Computed values

orthorhombic AgPb2PaS5 (Cmc2_1, No. 36) was studied in r²SCAN shifted to the HSE06 gap+SOC, where its theoretical onset above band gap equals 0.39 eV, its onset of direct absorption at 10 per μm equals 2.70 eV, its direct absorption at 589 nm equals 0.57 per μm and its efficiency of an ideal solar cell 0.5 μm thick by direct absorption equals 15.2 %.
Cs4Re6S13 (C2/c) was studied in r²SCAN+rVV10, where its nearest neighbours (S–S) equals 2.10 Å, its nearest neighbours (Re–S) equals 2.38 Å and its nearest neighbours (Cs–S) equals 3.27 Å.
NaGdIn2Br6 (C2) was studied in r²SCAN+rVV10, where its volume equals 35.9 Å³/atom.
orthorhombic KAmNb4O12 (Amm2, No. 38) was studied in DFT-r2SCAN, where its energy of formation equals -2.89 eV/atom.